Simulation summary

Q: What does DD-r2SCANH with spin-orbit coupling give for K12Hg2BiTe5 (R3m)?
A: The calculated band gap E_g is 1.77 eV.

Q: What does r2SCAN give for Sc2TiN3 (P-3m1)?
A: The formation energy from the elements is -2.10 eV per atom.

Task: estimate the r2SCAN+U result for a (131)-oriented surface of Ni3Rh2O6 (C2/m) (on: cation).
Answer: NH3 adsorption energy at a metal or metalloid cation site -1.67 eV

Task: estimate the rev-vdW-DF2 result for MgSbTe2I (R-3m).
Answer: magnetic moment 0.00 Bohr magnetons per atom

Q: What does r2SCAN give for the (112) surface of Zr4NbGe3 (I4/mcm)?
A: The electron work function is 3.56 eV.

Task: estimate the r2SCANh result for Cd7TlP16 (P1).
Answer: magnetic moment 0.00 Bohr magnetons per atom

Q: What does r2SCAN give for a (211)-oriented surface of LiTa3Os4 (Im-3m)?
A: The surface energy per unit area is 3.24 J/m^2.

Task: estimate the HSE06 result for magnesium aluminum oxide (Pnma).
Answer: calculated minimum direct band gap 6.62 eV